Formula & Space group & Method & Remark & ΔH$_{f}$ [eV per atom] \\
\hline
Ta4ReS10 & Cm & HSE06 hybrid DFT & doubtful: it includes the strain energy of another functional's geometry & -1.1 \\
Sc$_{4}$TiAsTe$_{2}$ & #10 & r2SCAN meta-GGA & not the ground state & -0.8 \\
Sr2HfBiO6 & P21/c & r2SCAN meta-GGA & - & -2.8 \\
LiNbIrAl & #216 & vdW-DF-C09 & - & -0.6 \\